Simulation summary

Within G₀W₀@r²SCAN, Sr<sub>2</sub>TiSnO<sub>6</sub> [P2<sub>1</sub>/c, #14] is found to have a one-shot GW gap E<sub>g</sub> to which the spectrum is adjusted of 5.28 eV and a calculated electronic energy gap E<sub>g</sub> in the G0W0 approximation of 5.28 eV.
SrAl2Se4 [Cccm] was studied in G₀W₀@r²SCAN, where its one-shot GW gap E<sub>g</sub> to which the spectrum is adjusted equals 4.73 eV and its calculated electronic energy gap E<sub>g</sub> in the G0W0 approximation equals 4.73 eV.